Simulation summary

bare Cu(100), surface Cu atom (bonded to 8 Cu, and to O of the adsorbate; level with the adsorbate-free surface's top heavy atom; one of 4 alike) beside the adsorbed product of the step H2O → OH* + H* (H2O dissociates at a bond to H), coverage 0.99 per nm² / r2SCAN+rVV10 (remark: the product may have lower forms) / shortest bond length Cu-Cu 2.45 Å / longest bond length Cu-Cu 2.59 Å / bond length Cu-O (to the adsorbate) 2.14 Å